Calculated properties

DFT-r2SCAN run on Ti3IrPtIn3 [P-6], (11-20) surface plane, IrPt-terminated, with Ti beneath finished: workfunction = 4.96 eV
DFT-r2SCAN run on Sr2CuOsO6 [I4/m], (001) surface, ending in O over 2 Sr finished: workfunction = 2.76 eV
DFT-r2SCAN run on YGa6 [P4/nbm], (100) surface, ending in YGa2 over 2 Ga finished: workfunction = 4.04 eV
DFT-r2SCAN run on Mg7Sn [I4/mmm], (001) surface plane, terminated by 2 Mg, with 2 Mg and MgSn beneath finished: workfunction = 3.79 eV
DFT-r2SCAN run on LaPtSi2 [Cmcm], (010) surface plane, La-terminated, with Si beneath finished: workfunction = 2.13 eV
DFT-r2SCAN run on Co8Zn [I4/mmm], (100) surface, ending in 3 Co over 3 Co finished: workfunction = 4.26 eV
DFT-r2SCAN run on cubic YSn3, (111) surface plane, YSn3-terminated, with YSn3 beneath finished: workfunction = 3.94 eV
DFT-r2SCAN run on zirconium monosulfide [I41md], (001) surface plane, Zr-terminated, with S beneath finished: workfunction = 4.47 eV
DFT-r2SCAN run on Ti2InC MAX phase, (10-11) surface plane, Ti-terminated, with C beneath finished: workfunction = 3.29 eV
DFT-r2SCAN run on SrGaGeH [P3m1], (01-11) surface plane, Ga-terminated, with Sr beneath finished: workfunction = 3.74 eV
DFT-r2SCAN run on Zr2Pt2GaBi [I-42d], (112) surface plane, Zr-terminated, with Zr and Pt beneath finished: workfunction = 3.25 eV
DFT-r2SCAN run on SrRhIrGa2 [I-4m2], (103) surface, ending in Rh over Ga finished: workfunction = 4.04 eV
DFT-r2SCAN run on Th2Pd2In [P4/mbm], (100) surface plane, Pd-terminated, with Th beneath finished: workfunction = 3.82 eV
DFT-r2SCAN run on YAuGe [P63mc], (10-12) surface plane, terminated by half a plane of Au, with Ge beneath finished: workfunction = 4.26 eV
DFT-r2SCAN run on W2NiP3 [C2/m], (100) surface plane, P-terminated, with 2 Ni beneath finished: workfunction = 5.13 eV
DFT-r2SCAN run on CaLa2Ag3 [P4/mmm], (001) surface plane, Ca-terminated, with Ag beneath finished: workfunction = 3.06 eV